At the HSE06 ΔSCF on r2SCAN geometries level, a Ga atom (with a share of the trapped electrons; neighbours O at 1.91, 1.94, 2.09 and 2.25 Å; nearest metal Ga at 2.65 Å; 1.48 Å from the defect) at an O vacancy (charge 0; the missing O was bonded to 3 Ga; nearest metals Ga at 1.5 Å, Ga at 1.6 Å, Ga at 2.1 Å, Ga at 3.3 Å and Ga at 3.4 Å) in amorphous In-Ga oxide (In:Ga = 1:5) (remark: not checked against measurements; a learned potential made the glass) shows a Ga 2p XPS binding energy shift vs. the mean over Ga atoms in the defect-free film of -0.01 eV.
According to LAK ΔSCF on r2SCAN geometries, a Ga atom (neighbours O at 1.84, 1.84 and 1.86 Å; H at 1.62 Å; nearest metal Ga at 3.05 Å; 1.62 Å from the defect) at an O vacancy with one H 2.2 Å away (charge -1; as H on metal; the missing O was bonded to 2 Ga and 1 Zn; the metals nearest to the vacant site are Ga at 1.6 Å, Ga at 1.7 Å, Zn at 2.4 Å, Ga at 3.0 Å and Ga at 3.1 Å) in amorphous oxide of Ga and Zn in the atomic ratio 5:1 (remark: not checked against measurements; a learned potential made the glass; metals trap two of the electrons; without the cell's charged background, about 0.2 eV higher per unit of positive charge) has a Ga 2p XPS binding energy shift vs. the mean over Ga atoms in the defect-free film of 0.42 eV.
According to HSE06 ΔSCF on r2SCAN geometries, the Te<sub>P</sub>–N<sub>P</sub> pair in zinc-blende GaP (F-43m, no. 216) (charge +1, atom: Ga with 1 N at 2.01 Å, 2 P at 2.38 Å and 1 Te at 2.67 Å, 2.0 Å from the defect) (remark: such values missed their lab check, which had only other elements; one k-point can split like atoms by about 0.3 eV) has a Ga 2p XPS chemical shift relative to the defect-free host of 0.80 eV.
At the HSE06 ΔSCF level, a Ga atom (bonded to 3 N at 1.89 to 1.90 Å; 2.1 Å from the defect's centre; 0.9 Å into the GaN from the interface at the Ga face (0001) of GaN) at an N vacancy with added H (charge +2; 1.4 Å into the GaN from the interface at the Ga face (0001) of GaN) in a stack of fully strained Al<sub>0.25</sub>Ga<sub>0.75</sub>N on (0001) GaN (remark: atoms' shifts narrowly missed their lab check; one small model of the interface; the alloy is an ordered stand-in; the passivant doesn't stay bonded at the defect) shows a XPS binding-energy shift of Ga 2p from the same atom's defect-free value of 1.42 eV.